{"compound": "alpha-quartz silicon dioxide", "space_group": "P3₂21", "system": "Al_Si-F_O, charge +1, spin 1/2, about C1 symmetry, nucleus: Al with 3 O at 1.65 to 1.72 Å and 1 F at 1.81 Å, part of the defect, 1.72 Å from the atom with the most spin", "method": "r²SCAN on HSE06 geometries", "remark": "HSE06, which gave the structure, may spread the hole too far", "quadrupole coupling eQVzz/h of ²⁷Al [MHz]": -17.8, "net spin on the atom (in its Voronoi cell) [electrons]": -0.011}
{"compound": "α-aluminium oxide", "space_group": "R-3c", "system": "Ge_Al-V_O, charge 0, spin 1/2, about C1 symmetry, nucleus: Al with 5 O at 1.82 to 1.98 Å, 3.18 Å from the atom with the most spin", "method": "DFT-HSE06", "quadrupole coupling eQVzz/h of ²⁷Al [MHz]": 3.90, "field-gradient asymmetry η": 0.19, "net spin on the atom (in its Voronoi cell) [electrons]": 0.107, "net s spin on the atom (in its PAW sphere) [electrons]": 0.011, "net p spin on the atom (in its PAW sphere) [electrons]": 0.018, "net d spin on the atom (in its PAW sphere) [electrons]": 0.008}
{"compound": "aluminum nitride", "system": "point defect V_N, charge +2, spin 1/2, about C3v symmetry, nucleus: Al with 4 N at 1.86 to 1.93 Å, 5.1 Å from the atom with the most spin, mean of 3 alike", "method": "DD-PBE0 on HSE06 geometries", "quadrupole coupling eQVzz/h of ²⁷Al [MHz]": 6.64, "net spin on the atom (in its Voronoi cell) [electrons]": 0.002}